DFT results

Formula; Method; Remark; Result
one Au atom on free-standing monolayer 1H-MoS2 with a vacancy of one Mo and three of its S neighbours (cut from the upper face); rev-vdW-DF2 on r²SCAN+rVV10 geometries; the same calculation in r2SCAN+rVV10 missed its lab check; "Eb at the lowest-energy site, relative to the free atom (positive = bound) 3.19 eV; ETS (through-sheet penetration, free atom = 0) -2.50 eV; energy at the most stable site relative to an adatom on the pristine sheet -2.29 eV; energy at the top of the pass-through path measured from the adatom state on the pristine monolayer -1.60 eV"
SiOH(ads) → OH(ads) + Si(ads) on Si-terminated Mo3Si(110); RPBE//rev-vdW-DF2; not checked against measurements; reaction energy relative to isolated adsorbed species, without coadsorbate interactions 0.10 eV